tetragonal ordered Zn0.5Cd0.5O in P4/mmm, (110)-oriented surface, t_film = 4.5 Å | PBEsol | γ_surf 0.57 J/m^2
hexagonal Ga1 Pb1 Y1 in P-62m, (10-10)-oriented surface, t_film = 6.6 Å | PBEsol | γ_surf 0.88 J/m^2
monoclinic Ni1 Pd1 Si2 in P21/m, (010)-oriented surface, t_film = 10.2 Å | PBEsol | γ_surf 1.82 J/m^2
orthorhombic ordered Hf0.2Ti0.8N in Immm, (001)-oriented surface, t_film = 15.3 Å | PBE | γ_surf 2.61 J/m^2
monoclinic O3 Si1 Zn1 in C2/m, (100)-oriented surface, t_film = 17.8 Å | MACE-MPA-0 (machine-learned potential) | γ_surf 1.44 J/m^2
rhombohedral Mn1 Ni1 in R-3m, (10-10)-oriented surface, t_film = 4.9 Å | MEAM (force field) | γ_surf 1.71 J/m^2
Lu2Pt2BiSb in R3m, (11-20) surface, 4.6 Å film | PBEsol | γ_surf 1.20 J/m^2
β-Si3N4, (0001)-oriented surface, t_film = 5.8 Å | LDA | γ_surf 3.17 J/m^2 [observed: Si3N4 (phase not stated): mean surface energy 1.8 J/m² (clean powder surface)]
monoclinic Al2 B3 N5 in C2, (100)-oriented surface, t_film = 9.4 Å | PBE (remark: doubtful: it includes the strain energy of another functional's geometry) | γ_surf 2.29 J/m^2
trigonal C2 Cs2 Pd1 in P-3m1, (11-20)-oriented surface, t_film = 5.7 Å | MACE-MPA-0 (machine-learned potential) | γ_surf 0.13 J/m^2
zinc blende GaBi, (110)-oriented surface, t_film = 6.7 Å | PET-OMAD-S (machine-learned potential) | γ_surf 0.36 J/m^2
TiTaCoAl3 in Amm2, (010) surface, 7.5 Å film | MACE-MPA-0 (machine-learned potential) | γ_surf 1.78 J/m^2
wurtzite CdS in P63mc, (11-20)-oriented surface, t_film = 4.1 Å | PBEsol | γ_surf 0.35 J/m^2
orthorhombic Ag2 Pd1 Sn1 in Pmmn, (100)-oriented surface, t_film = 7.0 Å | PBE (remark: doubtful: it includes the strain energy of another functional's geometry) | γ_surf 0.58 J/m^2
monoclinic Cu5 Mn1 in P2/m, (001)-oriented surface, t_film = 19.0 Å | PBE | γ_surf 1.25 J/m^2
rhombohedral Mg1 N2 Ru1 in R3m, (11-20)-oriented surface, t_film = 9.8 Å | PBE | γ_surf 0.46 J/m^2